Simulation summary

formula & symmetry & case & functional & result \\
\hline
HgGeS & P21/m & - & r2SCAN+rVV10 & lowest antisite pair formation energy 0.83 eV \\
Ga$_2$Ca$_3$O$_6$ & I4/mmm, tetragonal & - & r2SCAN & ΔE$_f$ -2.68 eV per atom \\
GaTa$_2$N & P6$_3$/mmc, hexagonal & single zinc impurity atom & r2SCAN & solution energy of Zn relative to its pure element -0.01 eV; dissolution energy of zinc at saturation 0.07 eV; ΔV per Zn atom -0.3 Å^3 \\
Ni$_6$Si$_2$B & P$\bar{6}$2m, hexagonal & (11$\bar{2}$1) surface plane & RPBE & hydrogen adsorption energy calculated with the RPBE functional -0.56 eV \\